calcium ferrite-type O4Sc2Sr by r²SCAN => average phonon frequency of the Sr atoms 159 cm⁻¹, average phonon frequency of the Sc atoms 281 cm⁻¹, average phonon frequency of the O atoms 402 cm⁻¹
AsGa4Sb3 (P-43m, #215) by r²SCAN+rVV10 => mean phonon frequency 155 cm⁻¹, Debye temperature ΘD based on the mean phonon frequency ⟨ω⟩ 297 K, largest phonon band gap 9 cm⁻¹, zero-point energy correction 28.8 meV per atom, cv at 298 K 0.263 J g⁻¹ K⁻¹
CaCu3O4 (Pm-3n, #223) by r²SCAN => mean phonon frequency 320 cm⁻¹, Debye temperature ΘD based on the mean phonon frequency ⟨ω⟩ 614 K, largest phonon band gap 0 cm⁻¹, zero-point energy correction 59.6 meV per atom, cv at 298 K 0.546 J g⁻¹ K⁻¹
Sr2TbCu2GaO7 (Ima2) by r²SCAN => average phonon frequency of the Sr atoms 135 cm⁻¹, average phonon frequency of the Tb atoms 128 cm⁻¹, average phonon frequency of the Cu atoms 225 cm⁻¹, average phonon frequency of the Ga atoms 246 cm⁻¹, average phonon frequency of the O atoms 391 cm⁻¹
stannite-type CdCu2GeTe4 by r²SCAN+rVV10 => average phonon frequency of the Cu atoms 127 cm⁻¹, average phonon frequency of the Cd atoms 95 cm⁻¹, average phonon frequency of the Ge atoms 176 cm⁻¹, average phonon frequency of the Te atoms 116 cm⁻¹
Mg4O9V2 (P-3c1, #165) by r²SCAN => average phonon frequency of the Mg atoms 322 cm⁻¹, average phonon frequency of the V atoms 336 cm⁻¹, average phonon frequency of the O atoms 457 cm⁻¹
AgInMg2Te4 (I-42m, #121) by r²SCAN+rVV10 => average phonon frequency of the Ag atoms 76 cm⁻¹, average phonon frequency of the Mg atoms 228 cm⁻¹, average phonon frequency of the In atoms 117 cm⁻¹, average phonon frequency of the Te atoms 101 cm⁻¹
NdO9P3 (C2221, #20) by r²SCAN => average phonon frequency of the Nd atoms 140 cm⁻¹, average phonon frequency of the P atoms 646 cm⁻¹, average phonon frequency of the O atoms 522 cm⁻¹
SrCa3Si2 (Pmc21) by r²SCAN => average phonon frequency of the Sr atoms 98 cm⁻¹, average phonon frequency of the Ca atoms 156 cm⁻¹, average phonon frequency of the Si atoms 201 cm⁻¹
Al4AsSb3 (P-43m, #215) by r²SCAN+rVV10 => average phonon frequency of the Al atoms 283 cm⁻¹, average phonon frequency of the Sb atoms 123 cm⁻¹, average phonon frequency of the As atoms 163 cm⁻¹
Ca2ZnBiSb (Cmc21) by r²SCAN+rVV10 => average phonon frequency of the Ca atoms 156 cm⁻¹, average phonon frequency of the Zn atoms 122 cm⁻¹, average phonon frequency of the Bi atoms 73 cm⁻¹, average phonon frequency of the Sb atoms 112 cm⁻¹
Ba3P4Zn2 (C2/m, #12) by r²SCAN+rVV10 => average phonon frequency of the Ba atoms 90 cm⁻¹, average phonon frequency of the Zn atoms 132 cm⁻¹, average phonon frequency of the P atoms 224 cm⁻¹
YCoSi2 (Cmcm) by r²SCAN => average phonon frequency of the Y atoms 147 cm⁻¹, average phonon frequency of the Co atoms 213 cm⁻¹, average phonon frequency of the Si atoms 286 cm⁻¹
anti-K2NiF4-type Ca4OP2 by r²SCAN => average phonon frequency of the Ca atoms 181 cm⁻¹, average phonon frequency of the P atoms 203 cm⁻¹, average phonon frequency of the O atoms 363 cm⁻¹
Cu2FeSe4Sn (I-42m, #121) by r²SCAN => mean phonon frequency 144 cm⁻¹, Debye temperature ΘD based on the mean phonon frequency ⟨ω⟩ 276 K, largest phonon band gap 17 cm⁻¹, zero-point energy correction 26.7 meV per atom, cv at 298 K 0.308 J g⁻¹ K⁻¹
K2IrCl5·H2O (Pnma, #62) by r²SCAN => average phonon frequency of the K atoms 95 cm⁻¹, average phonon frequency of the Ir atoms 147 cm⁻¹, average phonon frequency of the O atoms 468 cm⁻¹, average phonon frequency of the H atoms 1657 cm⁻¹, average phonon frequency of the Cl atoms 180 cm⁻¹